First-principles data

[HSE06] O interstitial near SiO₂ on polar-face 4H-SiC, 0.6 Å into the amorphous SiO2 from interface 2, the C face, (000-1), of 4H-SiC against SiO2, bonded to 2 Si at charge 0, bonded to 2 Si at charge -2 (remark: one site in one model; its rebonding leaves an atom further out short of a bond; the defect moves or rebonds away from this site): net spin moment (charge state -1) = 1 μB, length of the O atom's shortest bond, to Si (charge state -1) = 1.603 Å, intrinsic atomic orbital (IAO) charge of the O atom (charge state -1) = -0.92 e, largest Hirshfeld spin of one atom, on C (charge state -1) = 0.58 μB
[HSE06] Ga1 In1 O4 Zn1 (P2/m, No. 10), pair made of the F interstitial and the F interstitial, with its cations ordered, net spin 0 μB at charge 0 and 1 μB at charge -1, in a metastable form at charge 0 (remark: a lower electronic state was found; it has rearranged away from the named sites; one charge is never the lowest (negative U); one vibration describes it poorly; such barriers missed their lab check, and real ones can be far lower): classical capture barrier from the configuration-coordinate curves (electron capture at charge 0) = 1.76 eV, classical capture barrier from the configuration-coordinate curves (hole capture at charge -1) = 0.48 eV
[B3LYP-D4/C-PCM] the first transition state in the aqueous cleavage of the Sc-N bond of ScCl2(H2O)-NHSc(OH)2(H2O) (a cluster model of ScN) by HF with H3O⁺, 3 further explicit waters, etchant at 1 mol/L, its parts already together, a path on which the metal first binds the new group; at this point: Sc-F forms: Sc-N distance (bond to the leaving group) = 2.194 Å, magnitude of the imaginary frequency = 127 cm-1, Sc-F distance (forming bond) = 2.733 Å, angle between the forming bond and the bond to the leaving group = 78 degrees
[optB86b-vdW] an antiparallel bilayer of MgBr2 on ZrSe2 in AbC CbA stacking, sites lettered from the bottom, anions in capitals, strained to a common lattice (remark: not checked against measurements; sensitive to the choice of valence shells): energy relative to AbC AcB stacking = 64.93 meV per unit cell, interlayer spacing between the facing atomic planes = 3.733 Å
[r2SCAN ΔSCF] a-GaZnO (Ga:Zn = 1:2), O atom (neighbours Ga at 1.86 Å (which has 5 O), Zn at 1.96 Å (4 O), Zn at 2.00 Å (3 O); 3.05 Å from the defect) at interstitial H (charge -1; as H on metal; nearest metals Zn at 1.7 Å, Zn at 1.8 Å, Zn at 2.7 Å, Zn at 3.0 Å and Zn at 3.3 Å) (remark: not checked against measurements; a learned potential made the glass; usually not the lowest form at this charge; includes a lasting rearrangement of the glass; without the cell's charged background, about 0.2 eV higher per unit of positive charge): core-level O 1s binding-energy shift (relative to its element's mean in the defect-free film) = -0.58 eV
[DD-PBE0 on HSE06 geometries] polar orthorhombic HfO₂ (Pca2₁, No. 29), pair made of a substitutional C impurity at the O site and a substitutional Ti impurity at the Hf site, charge -1, spin 1/2, on the O site with 3 Hf at a mean 2.10 Å, about C1 symmetry, nucleus: O with 2 Hf at 2.02 to 2.12 Å and 1 Ti at 2.10 Å, 2.66 Å from the atom with the most spin (remark: this charge is never the stable one; the electron may be partly the host's own): isotropic ¹⁷O hyperfine coupling a = -9.86 MHz, axial ¹⁷O hyperfine coupling b (A∥ = a + 2b) = -6.07 MHz, quadrupole coupling eQVzz/h of ¹⁷O = 1.87 MHz, net spin on the atom (in its Voronoi cell) = 0.037 electrons
[r2SCAN] 4H-SiC, pair made of a substitutional B impurity at the Si site and a substitutional Mg impurity at the Si site, 4H polytype, charge 0, C1 symmetry, atom: the defect's B, with 4 C as neighbours (remark: the ground state's spin is unsure): on-site force constant (stiffest axis, with all other atoms held) = 17.8 eV/Å², on-site force constant (middle axis, with all other atoms held) = 15.2 eV/Å², on-site force constant (softest axis, with all other atoms held) = 11.3 eV/Å²
[HSE06] monoclinic ZrO2 (P21/c), Cl on O's site next to Y on Zr's site, charge -1, spin 1/2, on the O site with 3 Zr at a mean 2.09 Å, about C1 symmetry, nucleus: Zr with 6 O at 2.09 to 2.29 Å and 1 Cl at 2.46 Å, with the most spin (remark: not checked against measurements): quadrupole coupling eQVzz/h of ⁹¹Zr = -28.1 MHz, field-gradient asymmetry η = 0.78
[PW6B95-D3(BJ)//ωB97X-D3(BJ)] reactant complex (RC) for IrCl₃ + HN(CH₃)₂ → Ir(N(CH₃)₂)Cl₂ + HCl (protolysis, gas phase), triplet (remark: not checked against measurements; strong spin-orbit coupling is left out): enthalpy at 298 K relative to the separated reactants = -183.8 kJ/mol
[B3LYP-D4/C-PCM] aqueous cleavage of the Si-N bond of SiCl(OH)2-NHSiH3 (a cluster model of nitride with leftover Cl) by H2F3⁻, 3 further explicit waters, etchant at 1 mol/L, associative path (remark: this method missed its lab check; ωB97M-V's Si-N barriers are far below those from measured etch rates): Gibbs energy rise at 25 °C (between the two points that set ωB97M-V's barrier) = 41.9 kJ/mol
[ωB97M-V//ωB97X-D3(BJ)] gas-phase dissociative ionization e⁻ + W(vtms)(CO)4 → W(CO)4 + SiMe3(vinyl)⁺ + 2 e⁻, vtms: vinyltrimethylsilane (remark: not checked against measurements): thermochemical threshold energy at 0 K = 11.20 eV
[r2SCAN] B2 Hf1 (P6/mmm, No. 191), Rh diffusion via vacancies, on Hf's site, paired with a vacancy of Hf (remark: this method missed its lab check; may not be converged with the cell's size): activation energy of diffusion at a fixed vacancy concentration = 4.49 eV
[optB88-vdW//rev-vdW-DF2] surface reaction CH₃C(CH₂)NH₂_ads → CH₃C(CH)NH₂_ads + H_ads on CoSi₂(110), Co/Si termination (remark: the same calculation in rev-vdW-DF2 missed its lab check): activation barrier from the adsorbed reactant = 1.22 eV, energy of the transition state relative to the gas-phase reactant = -0.53 eV
[r2SCAN] amorphous In-Ga-Zn oxide (In:Ga:Zn = 10:1:1), 13 O atoms (those within 4 Å of the defect) at interstitial H (charge -1; as H on metal; nearest metals In at 1.8 Å, In at 2.6 Å, In at 2.9 Å, In at 3.0 Å and In at 3.1 Å) (remark: not checked against measurements; a learned potential made the glass; the structure isn't a minimum in HSE06; usually not the lowest form at this charge; without the cell's charged background, about 0.2 eV higher per unit of positive charge): mean initial-state O 1s binding-energy shift (relative to the same atoms without the defect) = -0.03 eV
[r2SCAN+rVV10] LaF₃(0001) surface, ligand transfer F* + HBr → Br* + HF, which hands Br to a top La atom (originally bonded to 9 F), 1.33 nm² cell: Br-La distance at the transition state (a bond that the reaction forms) = 3.81 Å, H-F distance at the transition state (a bond that the reaction forms) = 1.06 Å, H-Br distance at the transition state (a bond that the reaction breaks) = 1.78 Å, F-La distance at the transition state (a bond that the reaction breaks) = 2.83 Å, lower bound on the transition state's imaginary frequency = 33 cm-1
[B2GP-PLYP-D3(BJ)//ωB97X-D3(BJ)] gas-phase ion-pair formation e⁻ + WCl5(OSiMe3) → WCl4(OSiMe3)⁺ + Cl⁻ + e⁻ (remark: not checked against measurements): thermochemical threshold energy at 0 K = 6.54 eV
[HSE06 ΔSCF on r2SCAN+rVV10 geometries] bare (101̄0) facet of hexagonal wurtzite ZnO, O atom (bonded to H and C, and to Zn of the surface; donating an H bond to O) of intact adsorbed EtOH, coverage 0.75 per nm² (remark: not checked against measurements): core-level O 1s binding-energy shift (relative to O bonded to H and C in gaseous EtOH) = -0.84 eV
[DD-RSH-CAM] HfZrO4 (P-1), Gd on Hf's site, an ordered alloy (remark: this method missed its lab check; 4f levels left out): transition level above valence band (+1/-1) = 1.54 eV, transition level below conduction band (+1/-1) = 4.98 eV
[r2SCAN+rVV10//rev-vdW-DF2] the reaction Al(MeCp)(CH3)2* → Al(CH3)2* + (MeCp)* on Al-terminated D023-ZrAl3(110) (remark: this method puts whole depositions too far uphill): reaction energy (each species adsorbed separately) = -0.17 eV
[r2SCAN+rVV10//rev-vdW-DF2] reaction Al(N(CH3)2)(hfac)* → Al(hfac)* + N(CH3)2* on Al/Cu-terminated θ-CuAl2(101), hfac: hexafluoroacetylacetonate (remark: the same calculation in rev-vdW-DF2 missed its lab check): activation barrier from the adsorbed reactant = 1.08 eV
[LAK on r2SCAN geometries] In-Ga-Zn oxide (amorphous, 3:2:1 metal atomic ratio), O atom (bonded to 1 In and 2 Ga; 2.97 Å from the defect) at interstitial H (charge -1; as a hydroxyl; nearest metals Ga at 2.5 Å, In at 2.7 Å, In at 2.9 Å, In at 2.9 Å and In at 3.0 Å) (remark: such values missed their lab check; a learned potential made the glass; it may ionize in a larger cell; metals trap two of the electrons, and in HSE06 such forms are almost never as stable as charge +1; includes a lasting rearrangement of the glass): quadrupole coupling C_Q of ¹⁷O = 3.87 MHz
[r2SCAN molecular dynamics] fluorinated anatase TiO2(101), with 5.2 terminal F and 5.2 bridging F per nm², recoil ejection of TiF from the surface, kick along the outward normal to the group TiF as a whole with ligands that it shared with its neighbours, which has 5 Ti-O and 1 F-Ti bonds to the surface and whose Ti lies 2.80 Å below the highest atom, 1.16 nm² cell at 0 K, one trajectory after a recoil of 24.8 eV: gain in potential energy (at 58.51 fs) = 11.35 eV, gain in potential energy (at 73.94 fs) = 11.00 eV, gain in potential energy (at 89.27 fs) = 13.38 eV, gain in potential energy (at 109.56 fs) = 12.21 eV, gain in potential energy (at 130.07 fs) = 11.49 eV
[harmonic transition-state theory on rev-vdW-DF2] decomposition of surface-bound MoBr₄ to surface-bound MoBr₃ and Br on Mo(110) with 10.7 coadsorbed NH per nm², 1.12 nm² cell (remark: this method missed its lab check on clean surfaces' barriers; an adsorbed state may be short-lived; may be too fast, as any rise to the separated fragments isn't counted): log10 of the forward rate constant in s⁻¹ (200 °C) = 12.3, log10 of the forward rate constant in s⁻¹ (300 °C) = 12.4, log10 of the forward rate constant in s⁻¹ (400 °C) = 12.4
[HSE06] diamond-cubic Ge (Fd3̄m, No. 227), Ru on a lattice site, at the measured lattice, charge -1, spin 1/2, about C3v symmetry, nucleus: Ge with 1 Ru at 2.37 Å and 3 Ge at 2.45 Å, 2.37 Å from the atom with the most spin (remark: sensitive to the k-mesh): net spin on the atom (in its Voronoi cell) = 0.083 electrons, net s spin on the atom (in its PAW sphere) = 0.012 electrons, net p spin on the atom (in its PAW sphere) = 0.022 electrons
[ωB97M-V/SMD//B3LYP-D4] OH⁻-induced splitting of AlCl₂(H₂O)-NHAl(OH)₂(H₂O) (AlN model cluster) at its Al–N bond under aqueous conditions, 3 further explicit waters, etchant at 1 mol/L, hydrolysis (remark: this method missed its lab check; the change with temperature is unreliable; the metal has fewer neighbors than in many solids, so may react far more easily than its film; the metal may hold too few waters; ωB97M-V's barriers on metals are below measured ones; forms with a further bridge, which can be much lower, were left out): Gibbs energy barrier at 80 °C (largest rise from the reactants or any minimum reached first) = 38.0 kJ/mol, log10 of the Eyring rate per bond in s⁻¹ (80 °C, 1 mol/L of etchant) = 7.2
[PBEsol] P42/nmc tetragonal Hf₀.₅Zr₀.₅O₂, Ba on 3.12% of cation sites, compensating O vacancies on 1.56% of O sites, clamped to the polar phase's (001) plane at +1% biaxial strain, in its own lowest orientation, one quasi-random Zr16Hf15BaO63 cell (remark: the same calculation in r2SCAN+rVV10 missed its lab check; the tetragonal cell is distorted, and is tetragonal only on average): energy relative to the polar Pca21 film = 54.4 meV per formula unit
[rev-vdW-DF2] TiCpCl3 adsorbed on Al-terminated γ-TiAl(110) precovered with 6.6 H per nm², 1.37 nm² cell (remark: the layer rearranges into a lower form than its reference): shortest bond from adsorbate Ti to surface Al = 2.88 Å, shortest bond from adsorbate Cl to surface Al = 2.27 Å, longest Ti-C bond length within the adsorbate = 2.42 Å, C-C bond length within the adsorbate = 1.42 Å, longest Ti-Cl bond length within the adsorbate = 2.66 Å
[r2SCAN] a-InGaO (In:Ga = 1:2), Ga atom (bonded to 4 O; 3.70 Å from the defect) at an O vacancy holding one H (charge +1; as H on metal; the missing O was bonded to 3 Ga; nearest metals Ga at 1.7 Å, Ga at 1.9 Å, Ga at 2.2 Å, In at 3.2 Å and Ga at 3.7 Å) (remark: such values missed their lab check; a learned potential made the glass; includes a lasting rearrangement of the glass): quadrupole coupling C_Q of ⁷¹Ga = -18.7 MHz, field-gradient asymmetry η = 0.29
[DD-PBE0 on HSE06 geometries] wurtzite AlN, pair made of a substitutional Ga impurity at the Al site and a substitutional Li impurity at the Al site, charge 0, spin 1, about Cs symmetry, nucleus: Al with 4 N at 1.87 to 1.92 Å, 1.92 Å from the atom with the most spin (remark: the isotropic part lacks core polarization): isotropic ²⁷Al hyperfine coupling a = -11.8 MHz, axial ²⁷Al hyperfine coupling b (A∥ = a + 2b) = 0.63 MHz
[HISS] As vacancy near the interface of pseudomorphic Al₀.₂₅Ga₀.₇₅As on GaAs(001), 7.8 Å into the Al0.25Ga0.75As from interface 2, at a site bonded to 1 Al + 3 Ga, Fermi level at the VBM of GaAs, against grey As (remark: one site in one model; not converged with the cell's size; not checked against measurements): formation energy (charge -2) = 6.71 eV, formation energy (charge -3) = 8.01 eV
[HSE06] O_i near the a-SiO₂/a-InGaZnO₄ interface, 3.7 Å into the amorphous InGaZnO4 from interface 1, bonded to 1 O at charge +2, bonded to 2 Ga + 1 In at charge -2 (remark: one site in one model; the defect moves or rebonds away from this site): net spin moment (charge state 0) = 0.00 μB, length of the O atom's shortest bond, to Ga (charge state 0) = 1.848 Å, intrinsic atomic orbital (IAO) charge of the O atom (charge state 0) = -0.80 e
[HSE06 on r2SCAN geometries] a-GaZnO (Ga:Zn = 2:1), O atom (bonded to 2 Ga and 1 Zn; 3.59 Å from the defect) at an O vacancy (charge 0; the missing O was bonded to 2 Ga and 1 Zn; nearest metals Ga at 1.6 Å, Zn at 1.8 Å, Ga at 2.3 Å, Ga at 2.5 Å and Zn at 3.4 Å) (remark: such values missed their lab check; a learned potential made the glass): quadrupole coupling C_Q of ¹⁷O = 5.68 MHz